Computed values

Compound & Symmetry & Case & Theory & Remark & Result \\
\hline
monoclinic HfO2 & P21/c & S–La complex (SO–LaHf) & HSE06 & a level of La_Hf–S_O may be missing & total magnetic moment in charge state +1 0 Bohr magnetons; total magnetic moment in charge state -1 0 Bohr magnetons \\
alpha-quartz SiO2 & - & silicon–oxygen divacancy (VSi–VO) & HSE06 & v_O–v_Si(-2) may not be converged & total magnetic moment in charge state -2 0 Bohr magnetons \\
4H-SiC & - & F–S complex (F_i–S_C) & HSE06 & - & total magnetic moment in charge state +3 0 Bohr magnetons; total magnetic moment in charge state +1 0 Bohr magnetons; total magnetic moment in charge state 0 1 Bohr magnetons; total magnetic moment in charge state -1 0 Bohr magnetons \\
sapphire (Al2O3) & - & vacancy–Cl complex (VAl–ClO) & HSE06 & Cl_O–v_Al can rearrange into a lower defect & total magnetic moment in charge state -1 1 Bohr magnetons; total magnetic moment in charge state -2 0 Bohr magnetons \\
monoclinic ZrO2 & P21/c & Si–Nb complex (SiZr–NbZr) & HSE06 & some electrons of Nb_Zr–Si_Zr(-2) may be the host's own & total magnetic moment in charge state -2 1 Bohr magnetons \\
InGaZnO4 & P2/m & vacancy–Ga complex (VIn–GaZn), an ordered alloy & HSE06 & the host may rearrange around Ga_Zn–v_In(+1); Ga_Zn–v_In can rearrange into a lower defect & total magnetic moment in charge state +1 1 Bohr magnetons \\